First-principles data

Within r2SCAN, Sc4As3Se (Cmmm) is found to have a plasma frequency of 3.92 eV, a rms Fermi velocity of 7.17 ×10⁵ m/s, a resistivity times mean free path of 23.2 ×10⁻¹⁶ Ω m², a lowest plasma frequency of 3.83 eV, a highest plasma frequency of 3.98 eV and a resistivity times mean free path along best axis of 22.6 ×10⁻¹⁶ Ω m².
Within r2SCAN, HfTiNi2Cu2Ga2 (#115) is found to have a plasma frequency of 3.34 eV, a rms Fermi velocity of 3.88 ×10⁵ m/s, a resistivity times mean free path of 17.7 ×10⁻¹⁶ Ω m², a lowest plasma frequency of 3.20 eV, a highest plasma frequency of 3.41 eV and a resistivity times mean free path along best axis of 16.9 ×10⁻¹⁶ Ω m².
Within r2SCAN, TbV4Fe8 (I4/mmm) is found to have a plasma frequency of 2.41 eV, a rms Fermi velocity of 2.41 ×10⁵ m/s, a resistivity times mean free path of 22.4 ×10⁻¹⁶ Ω m², a lowest plasma frequency of 2.23 eV, a highest plasma frequency of 2.75 eV and a resistivity times mean free path along best axis of 18.3 ×10⁻¹⁶ Ω m².
Y4CuAl (C2/c) was studied in r2SCAN, where its plasma frequency equals 2.09 eV, its rms Fermi velocity equals 2.32 ×10⁵ m/s, its resistivity times mean free path equals 28.3 ×10⁻¹⁶ Ω m², its lowest plasma frequency equals 1.39 eV, its highest plasma frequency equals 3.03 eV and its resistivity times mean free path along best axis equals 14.2 ×10⁻¹⁶ Ω m².